YRh5 intermetallic (P6/mmm) by LAK (remark: not checked against measurements; the lattice has imaginary phonons at 295 K in one or more functionals) => AFS (sum of spin-up and spin-down) 42.0 Å⁻², ⟨vF⟩ 4.56 ×10⁵ m/s, electronic density of states at the Fermi energy, N(EF) 1.14 states/(eV atom)